Q: What does HSE06 on r2SCAN+rVV10 geometries give for an isolated slab with 6 metal-atom layers built from bulk P21/c Hf0.5Zr0.5O2 in the (010) orientation (alternating Hf/Zr layers, 1 × (3 O → 2 N) substitution per face per 27 Å² cell) (remark: not checked against measurements; the k-mesh can miss a band edge)?
A: The surface ionization potential on the side where the vacuum level lies higher is 7.85 eV, the ionization energy of the surface with the lower vacuum level is 5.58 eV, the electron affinity (EA) at the higher-vacuum-level face is 4.76 eV, the χ (surface with lower E_vac) is 2.49 eV and the calculated bandgap energy (counting any surface states) is 3.09 eV.